Computed values

Q: What does DFT (PBEsol) give for InGaSb2 [P3m1] (remark: without LO-TO splitting)?
A: The top optical phonon is 209 cm⁻¹.